We ran r2SCAN on NbCr2Si6 [C222] and found that its mean Bader basin volume (Nb) is 12.9 Å³, its mean Bader basin volume (Cr) is 10.4 Å³ and its mean Bader basin volume (Si) is 13.5 Å³. We ran r2SCAN on Sr3WO5Cl2 [Cmcm, #63] and found that its distance to the next valence band is 0.13 eV. We ran HSE06 on Li2LaIrH8 [P-3, #147] and found that its calculated least direct gap is 3.44 eV, its calculated band gap with spin-orbit coupling is 2.98 eV and its calculated least direct gap with spin-orbit coupling is 3.36 eV. We ran r2SCAN on BaPdGe2 [R-3m, #166] and found that its wavelength (dip in reflectance) is 440 nm and its reflectance (dip in reflectance) is 36 %. We ran r2SCAN+rVV10 on SrYAgSe3 [P2_1/m, #11] and found that its elastic constant (C11) is 63.3 GPa, its elastic constant (C12) is 30.1 GPa, its elastic constant (C13) is 37.6 GPa, its elastic constant (C22) is 107 GPa, its elastic constant (C23) is 33.6 GPa and its elastic constant (C33) is 86.3 GPa. We ran r2SCAN on BaNi4As2 [R-3m, #166] and found that its permittivity at 633 nm (ε1) is -4.0 and its permittivity at 633 nm (ε2) is 12. When SrInAlGe2 [P3m1, #156] is calculated with r2SCAN, the quadrupole coupling size (In) is 47.4 MHz, the highest NQR line (In) is 7.89 MHz, the field gradient Vzz (Al) is 0.43 ×10²¹ V/m², the field gradient's asymmetry (Al) is 0.00, the quadrupole coupling size (Al) is 1.52 MHz and the highest NQR line (Al) is 0.456 MHz. We ran r2SCAN on LaNiPtGa2 [P4/nmm, #129] and found that its calculated band gap is 0.0 eV.